NiCu4Al2 (R3m, No. 160) | PET-OMat-S (machine-learned potential) | min. optical phonon freq. at Γ (imag. as negative) 55.72 cm^-1
ZnGeN2 (R3m, No. 160) | PET-OMat-S (machine-learned potential) | min. optical phonon freq. at Γ (imag. as negative) 122.5 cm^-1
Na2OsS4 (P-62m, No. 189) | SevenNet-l3i5 (machine-learned potential) | min. optical phonon freq. at Γ (imag. as negative) -33.54 cm^-1
ordered Ga0.6Al0.4P (I-4m2, No. 119) | DFT-PBE | min. optical phonon freq. at Γ (imag. as negative) 79.47 cm^-1 | mean clamped-ion dielectric constant 9.580 | mean long-wavelength refractive index 3.095
FeSe, nanosheet, under an in-plane biaxial strain of +0.8% | DFT-PBEsol (remark: doubtful) | min. optical phonon freq. at Γ (imag. as negative) 149.1 cm^-1
ZnO, +1.6% strain along the [1-100] axis, no transverse cell relaxation | MACE-MPA-0 (machine-learned potential) | min. optical phonon freq. at Γ (imag. as negative) 92.96 cm^-1
CsKHCl (P4mm), +2.4% uniaxial strain along [001], other dimensions held | DFT-PBEsol | min. optical phonon freq. at Γ (imag. as negative) 41.29 cm^-1 | mean clamped-ion dielectric constant 2.600 | mean long-wavelength refractive index 1.613 | signed birefringence (nε − nω) -0.047
ordered In0.375Ga0.625N (P3m1, No. 156) | PET-OMAD-S+D3(BJ) (machine-learned potential) | min. optical phonon freq. at Γ (imag. as negative) 39.56 cm^-1